| formula | space group | system | method | result |
|---|---|---|---|---|
| Ge₉C | R3m | - | HSE06 | ΔEf 0.30 eV/atom |
| Co₄PtNi | P6/mmm | at 12 GPa | PBEsol | DOS within ~0.2 eV of EF 1.028 states/eV per atom; near-EF spin polarization -74.57 %; max. atomic spin moment ms 1.736 μ_B |